NbSeI in R3m
functional: r2SCAN+rVV10 and HSE06
largest longitudinal e: 0.09 C/m²
largest longitudinal d: 1.1 pC/N
largest shear d: 1.8 pC/N
size of hydrostatic d: 0.6 pC/N
largest longitudinal g: 15.3 mV m/N
largest thickness coupling k2: 0.1 %

Sb2O5C in Cm, #8
functional: r2SCAN+rVV10 and r2SCAN
largest longitudinal e: 1.54 C/m²
largest longitudinal d: 62.4 pC/N
largest shear d: 58.7 pC/N
size of hydrostatic d: 52.7 pC/N
largest longitudinal g: 402 mV m/N
largest thickness coupling k2: 56.7 %